Calculated properties

At the r2SCAN+rVV10 level, Ba4Zr3PbO12 [Im-3m, #229] shows a V/N of 15 A^3/atom.
According to PET-MAD-S 1.6 (machine-learned potential), MgZn2S2Se [P3m1, #156] has a c44 of 23.40 GPa, a Poisson's ratio (Voigt–Reuss–Hill average) of 0.311, a polycrystalline longitudinal elastic wave velocity vl of 5.140 km s⁻¹, an aggregate shear-wave velocity VS of 2.693 km s⁻¹ and a θD from elastic constants of 321.8 K.
At the DFT (PBEsol) level, La2TiTe [R-3m, #166] (remark: not the ground state) shows a formation enthalpy of -0.3 eV atom⁻¹.
At the HSE12s+SOC level, HfPdCuGe2 [I-4m2, #119] shows a V/N of 16 A^3/atom.
According to rVV10, Ti3SeS5 [R3] has a lowest zone-centre optic mode frequency (negative when imaginary) of 85.01 cm⁻¹.
At the MACE-MPA-0 (machine-learned potential) level, CaMgSeS [Amm2] (-1.2% uniaxial strain along [010]) (remark: without LO-TO splitting) shows a highest optical phonon frequency at Γ of 320 cm⁻¹.
According to SCAN+rVV10, H3OCl [R3m, #160] (remark: doubtful: it relaxed to a cell whose proportions differ from the given one's by over 8%) has a formation enthalpy of -1.0 eV atom⁻¹.
At the r2SCAN+D3(BJ)-ATM level, Cu2GaAlO4 [Pmma, #51] shows an electron band mass of 0.57 m₀.
According to DFT (PBEsol), NaIn2GaCl4 [P2/m, #10] has a θD from elastic constants of 163.8 K.
At the PET-OMat-S (machine-learned potential) level, MgNi2Al [P4/mmm, #123] shows a V/N of 13 A^3/atom.
At the evGW@r2SCAN level, GaAlB2N4 [Pm, #6] shows a computed Eg^dir of 6.221 eV.
At the DFT (PBEsol) level, AgZnAlSe3 [Cm, #8] shows an electron band mass of 0.10 m₀.